LiNbO3-type magnesium metasilicate by DFT (r2SCAN) → mean electron mass 0.44 m_e